r²SCAN+D3 run on Bi2ScS4Cl in C2/m finished: volume per atom = 22.9 A^3/atom
PBE run on NaI in P6_3mc finished: enthalpy of formation = -1.24 eV atom⁻¹ [measured: NaI (Fm-3m): formation enthalpy -288 kJ/mol, or -1.49 eV/atom (298 K)]